Calculated properties

Q: What does detailed balance with unit sticking on r2SCAN+rVV10//rev-vdW-DF2 give for Zn(C2H5)F adsorbed on the Mo(110) surface (remark: the same calculation in rev-vdW-DF2 missed its lab check on binding energies; some starts fell apart, so it may be short-lived)?
A: The lg(k_des/s⁻¹) at T = 200 °C is -6.1, the lg(k_des/s⁻¹) at T = 300 °C is -2.0 and the lg(k_des/s⁻¹) at T = 400 °C is 0.8.

Q: What does detailed balance with unit sticking on optB88-vdW//rev-vdW-DF2 give for CH3NC(CH3)NCH2 adsorbed on the Co(0001) surface (remark: the same calculation in rev-vdW-DF2 missed its lab check on binding energies)?
A: The lg(k_des/s⁻¹) at T = 200 °C is -7.4, the lg(k_des/s⁻¹) at T = 300 °C is -2.9 and the lg(k_des/s⁻¹) at T = 400 °C is 0.3.

Q: What does detailed balance with unit sticking on rev-vdW-DF2 give for PtF6/PtSi(011), Si-terminated, axes b < a < c (remark: this method missed its lab check on binding energies; some starts fell apart, so it may be short-lived)?
A: The lg(k_des/s⁻¹) at T = 200 °C is -51.1, the lg(k_des/s⁻¹) at T = 300 °C is -39.3 and the lg(k_des/s⁻¹) at T = 400 °C is -31.1.

Q: What does detailed balance with unit sticking on optB88-vdW//rev-vdW-DF2 give for Ru(dmbd)(CO)3 adsorbed on Ru(10-15) (dmbd: 2,3-dimethylbutadiene) (remark: the same calculation in rev-vdW-DF2 missed its lab check on binding energies)?
A: The lg(k_des/s⁻¹) at T = 200 °C is -20.0, the lg(k_des/s⁻¹) at T = 300 °C is -12.8 and the lg(k_des/s⁻¹) at T = 400 °C is -7.8.

Task: estimate the detailed balance with unit sticking on r2SCAN+rVV10//rev-vdW-DF2 result for MoOI2 on Si-terminated tetragonal MoSi2(112) (remark: the same calculation in rev-vdW-DF2 missed its lab check on binding energies; some starts fell apart, so it may be short-lived).
Answer: lg(k_des/s⁻¹) at T = 200 °C -31.2, lg(k_des/s⁻¹) at T = 300 °C -22.4 and lg(k_des/s⁻¹) at T = 400 °C -16.3

Q: What does detailed balance with unit sticking on RPBE//rev-vdW-DF2 give for CH3NCCH2/Al3Sc(111) with mixed Al/Sc termination (remark: the same calculation in rev-vdW-DF2 missed its lab check on binding energies)?
A: The lg(k_des/s⁻¹) at T = 200 °C is 4.5, the lg(k_des/s⁻¹) at T = 300 °C is 7.0 and the lg(k_des/s⁻¹) at T = 400 °C is 8.7.

Q: What does detailed balance with unit sticking on rev-vdW-DF2 give for cyclo[C(CCH2)CHCHCHCH](ads) on IrAl(110), Al/Ir-terminated (remark: this method missed its lab check on binding energies)?
A: The lg(k_des/s⁻¹) at T = 200 °C is -12.2, the lg(k_des/s⁻¹) at T = 300 °C is -6.6 and the lg(k_des/s⁻¹) at T = 400 °C is -2.7.

Q: What does detailed balance with unit sticking on optB88-vdW//rev-vdW-DF2 give for C2H2/TiN(100) with mixed N/Ti termination (remark: the same calculation in rev-vdW-DF2 missed its lab check on binding energies)?
A: The lg(k_des/s⁻¹) at T = 200 °C is 10.2, the lg(k_des/s⁻¹) at T = 300 °C is 11.3 and the lg(k_des/s⁻¹) at T = 400 °C is 12.1.

Task: estimate the detailed balance with unit sticking on r2SCAN+rVV10//rev-vdW-DF2 result for HCN adsorbed on Rh(211) (remark: the same calculation in rev-vdW-DF2 missed its lab check on binding energies; the slab's lower magnetic state isn't used).
Answer: lg(k_des/s⁻¹) at T = 200 °C -9.5, lg(k_des/s⁻¹) at T = 300 °C -4.9 and lg(k_des/s⁻¹) at T = 400 °C -1.6

Task: estimate the detailed balance with unit sticking on optB88-vdW//rev-vdW-DF2 result for CH3F adsorbed on N-terminated ε-TaN(10-11) (remark: the same calculation in rev-vdW-DF2 missed its lab check on binding energies).
Answer: lg(k_des/s⁻¹) at T = 200 °C 6.5, lg(k_des/s⁻¹) at T = 300 °C 8.0 and lg(k_des/s⁻¹) at T = 400 °C 9.0

Q: What does detailed balance with unit sticking on RPBE//rev-vdW-DF2 give for MoOBr(ads) on β-Mo2N(001) (Mo/N-term.) (remark: the same calculation in rev-vdW-DF2 missed its lab check on binding energies)?
A: The lg(k_des/s⁻¹) at T = 200 °C is -27.6, the lg(k_des/s⁻¹) at T = 300 °C is -19.5 and the lg(k_des/s⁻¹) at T = 400 °C is -13.9.

Task: estimate the detailed balance with unit sticking on rev-vdW-DF2 result for W(C6H6)2 on Si-terminated tetragonal WSi2(112) (remark: this method missed its lab check on binding energies).
Answer: lg(k_des/s⁻¹) at T = 200 °C 4.8, lg(k_des/s⁻¹) at T = 300 °C 6.9 and lg(k_des/s⁻¹) at T = 400 °C 8.4